{"compound": "YCo₄", "space_group": "I4/mmm", "method": "r2SCAN meta-GGA", "states at the Fermi level [per eV per atom]": 0.66}
{"compound": "ScHf2Pd3", "space_group": "Imma", "method": "r2SCAN meta-GGA", "width of hyperbolic range [eV]": 0.00, "mean interband ε2 from 800 to 2500 nm": 36}
{"compound": "Ce₄C₂I₂Br₃", "space_group": "C2/m", "method": "r²SCAN+rVV10", "volume [Å³ per atom]": 29.0}
{"compound": "FeCoNiIr", "space_group": "Pmmm", "method": "r2SCAN meta-GGA", "elastic constant (C44) [GPa]": 141, "elastic constant (C55) [GPa]": 141, "elastic constant (C66) [GPa]": 161}
{"compound": "LaMnInTe₃", "space_group": "Cmcm", "method": "r²SCAN+rVV10 shifted to the HSE06 gap", "refractive index at 589 nm (along a)": 4.01, "refractive index at 589 nm (along b)": 3.63, "refractive index at 589 nm (along c)": 3.79}
{"compound": "C16H18Cl2N2O10Pd", "space_group": "P-1", "method": "r²SCAN+rVV10 shifted to the HSE06 gap", "onset of direct absorption at 1 per μm [eV]": 4.25, "calculated onset above band gap [eV]": 0.44, "onset of direct absorption at 10 per μm [eV]": 5.03, "direct absorption at 589 nm [per μm]": 0.00, "efficiency of an ideal solar cell 0.5 μm thick by direct absorption [%]": 0.0}
{"compound": "PbO2", "space_group": "P21/m", "method": "r²SCAN+rVV10", "elastic constant (C11) [GPa]": 59.9, "elastic constant (C12) [GPa]": 17.8, "elastic constant (C13) [GPa]": 12.7, "elastic constant (C22) [GPa]": 158, "elastic constant (C23) [GPa]": 10.4, "elastic constant (C33) [GPa]": 20.5}
{"compound": "La₂RhCu", "space_group": "P2₁/m", "method": "r2SCAN meta-GGA", "electrons per atom (filled shells, La 5d)": 2.2, "band centre from the Fermi level (filled shells, La 5d) [eV]": -2.05, "electrons per atom (filled shells, La 4f)": 0.2, "band centre from the Fermi level (filled shells, La 4f) [eV]": -1.91, "electrons per atom (filled shells, Rh 4d)": 8.4, "band centre from the Fermi level (filled shells, Rh 4d) [eV]": -2.37}